Calculated properties

DFT-r2SCAN predicts that MgPt2In3 [Pmc21] has a hyperbolic window width of 0.00 eV and a mean ε2 over 800–2500 nm (interband only, no Drude term) of 56.
DFT-r2SCAN gives ZnAl2 [P-3m1, No. 164] a hyperbolic window width of 0.00 eV and a mean ε2 over 800–2500 nm (interband only, no Drude term) of 48.
DFT-r2SCAN gives NbNi6Ga [P-6m2] a hyperbolic window width of 0.00 eV and a mean ε2 over 800–2500 nm (interband only, no Drude term) of 55.
DFT-r2SCAN gives SrMg6Ni6 [Immm, No. 71] a hyperbolic window width of 0.00 eV and a mean ε2 over 800–2500 nm (interband only, no Drude term) of 36.
DFT-r2SCAN predicts that Mg4Zn2In5 [P2/m] has a hyperbolic window width of 0.00 eV and a mean ε2 over 800–2500 nm (interband only, no Drude term) of 76.
DFT-r2SCAN predicts that CrRuPt2 [P4/mmm, No. 123] has a hyperbolic window width of 0.00 eV and a mean ε2 over 800–2500 nm (interband only, no Drude term) of 53.
r2SCAN+rVV10 predicts that Ni2SnTe3 [P-3m1, No. 164] has a hyperbolic window width of 0.00 eV and a mean ε2 over 800–2500 nm (interband only, no Drude term) of 44.
DFT-r2SCAN predicts that NiCu4Zn4 [I4/mmm, No. 139] has a hyperbolic window width of 0.00 eV and a mean ε2 over 800–2500 nm (interband only, no Drude term) of 21.
DFT-r2SCAN gives MgIn8Sn2 [C2/m, No. 12] a hyperbolic window width of 0.00 eV and a mean ε2 over 800–2500 nm (interband only, no Drude term) of 76.
DFT-r2SCAN predicts that Sr2Ir3InSn4 [P-4m2] has a hyperbolic window width of 0.00 eV and a mean ε2 over 800–2500 nm (interband only, no Drude term) of 32.
DFT-r2SCAN predicts that La2Ni3RuGa4 [P-4m2, No. 115] has a hyperbolic window width of 0.00 eV and a mean ε2 over 800–2500 nm (interband only, no Drude term) of 43.
DFT-r2SCAN predicts that Sr2Mg4Au3Zn [P-4m2, No. 115] has a hyperbolic window width of 0.00 eV and a mean ε2 over 800–2500 nm (interband only, no Drude term) of 44.
DFT-r2SCAN predicts that CaIrZnGa [C2/m] has a hyperbolic window width of 0.00 eV and a mean ε2 over 800–2500 nm (interband only, no Drude term) of 34.
DFT-r2SCAN gives SrMg6Ag2 [P4/mmm, No. 123] a hyperbolic window width of 0.00 eV and a mean ε2 over 800–2500 nm (interband only, no Drude term) of 38.
DFT-r2SCAN predicts that CaLaY2 [R3m, No. 160] has a hyperbolic window width of 0.00 eV and a mean ε2 over 800–2500 nm (interband only, no Drude term) of 38.
DFT-r2SCAN gives LaMg4Ni [Pmma, No. 51] a hyperbolic window width of 0.00 eV and a mean ε2 over 800–2500 nm (interband only, no Drude term) of 38.
DFT-r2SCAN predicts that ScInO [R-3m, No. 166] has a hyperbolic window width of 0.64 eV and a mean ε2 over 800–2500 nm (interband only, no Drude term) of 22.
DFT-r2SCAN predicts that Sc2Mg2Ag2AuTl [P-4m2] has a hyperbolic window width of 0.00 eV and a mean ε2 over 800–2500 nm (interband only, no Drude term) of 37.
r2SCAN+rVV10 predicts that La6SeCl8 [R-3, No. 148] has a hyperbolic window width of 1.16 eV and a mean ε2 over 800–2500 nm (interband only, no Drude term) of 7.2.
DFT-r2SCAN predicts that YCu [Cmcm, No. 63] has a hyperbolic window width of 0.00 eV and a mean ε2 over 800–2500 nm (interband only, no Drude term) of 41.
DFT-r2SCAN predicts that Ba2CuZn2 [C2/m, No. 12] has a hyperbolic window width of 0.00 eV and a mean ε2 over 800–2500 nm (interband only, no Drude term) of 41.
DFT-r2SCAN predicts that Cu3Al [Pnma, No. 62] has a hyperbolic window width of 0.00 eV and a mean ε2 over 800–2500 nm (interband only, no Drude term) of 33.
DFT-r2SCAN predicts that PtAgAu4 [Cmc21, No. 36] has a hyperbolic window width of 0.00 eV and a mean ε2 over 800–2500 nm (interband only, no Drude term) of 25.
DFT-r2SCAN predicts that Mg3Ir4Al [P4/mmm, No. 123] has a hyperbolic window width of 0.00 eV and a mean ε2 over 800–2500 nm (interband only, no Drude term) of 14.